DFT results

Calculations on Bi2MnTi4 (I4/mcm, no. 140) with r2SCAN+rVV10 yield a maximum local magnetic moment of 2.27 μ_B, a magnetization of 0.08 T, a magnitude of the spin polarisation of the Fermi-level density of states of 70 % and a FM stabilisation energy against the most favourable competing order of 24 meV per magnetic atom. Calculations on VMg4O5 (C2/m, no. 12) with r2SCAN yield a maximum local magnetic moment of 2.15 μ_B, a magnetization of 0.00 T and a FM stabilisation energy against the most favourable competing order of -182 meV per magnetic atom. Calculations on SrAg2MnV2O8 (C2/c) with r2SCAN+U (remark: the magnetic order is undecided) yield a maximum local magnetic moment of 4.16 μ_B, a magnetization of 0.31 T and a FM stabilisation energy against the most favourable competing order of 0.0 meV per magnetic atom. Calculations on TaHf4C4 (I4/m, no. 87) with r2SCAN (remark: the magnetic order is undecided) yield a maximum local magnetic moment of 0.11 μ_B, a magnetization of 0.03 T, a magnitude of the spin polarisation of the Fermi-level density of states of 6 % and a FM stabilisation energy against the most favourable competing order of 4 meV per magnetic atom. Calculations on FeB4 (Pnnm, no. 58) with r2SCAN (remark: the magnetic order is undecided) yield a maximum local magnetic moment of 0.13 μ_B, a magnetization of 0.06 T, a magnitude of the spin polarisation of the Fermi-level density of states of 58 % and a FM stabilisation energy against the most favourable competing order of 2 meV per magnetic atom. Calculations on VMgF5 (C2/c, no. 15) with r2SCAN (remark: the magnetic order is undecided) yield a maximum local magnetic moment of 1.51 μ_B and a magnetization of 0.27 T. With r2SCAN+U, we obtain for BaMn2O9P2 (Pnma, no. 62) a maximum local magnetic moment of 3.43 μ_B, a magnetization of 0.00 T and a FM stabilisation energy against the most favourable competing order of -1 meV per magnetic atom. With r2SCAN+U, we obtain for NiBa3O4 (R-3, no. 148) a maximum local magnetic moment of 1.47 μ_B, a magnetization of 0.00 T and a FM stabilisation energy against the most favourable competing order of -1 meV per magnetic atom. With r2SCAN+U, we obtain for Ba3CrO5 (I4/mcm) a maximum local magnetic moment of 1.49 μ_B, a magnetization of 0.00 T and a FM stabilisation energy against the most favourable competing order of -1 meV per magnetic atom. With r2SCAN, we obtain for Ca4Zn2N (I41/amd) a maximum local magnetic moment of 0.09 μ_B, a magnetization of 0.00 T, a magnitude of the spin polarisation of the Fermi-level density of states of 0.00 % and a FM stabilisation energy against the most favourable competing order of -34 meV per magnetic atom. Calculations on MnTa2S4 (P-3m1) with r2SCAN+rVV10 yield a maximum local magnetic moment of 3.94 μ_B, a magnetization of 0.00 T, a magnitude of the spin polarisation of the Fermi-level density of states of 0.00 % and a FM stabilisation energy against the most favourable competing order of -77 meV per magnetic atom. Calculations on Mg2V4O9 (C2/c) with HSE06 yield a maximum local magnetic moment of 1.48 μ_B, a magnetization of 0.47 T and a FM stabilisation energy against the most favourable competing order of 2 meV per magnetic atom.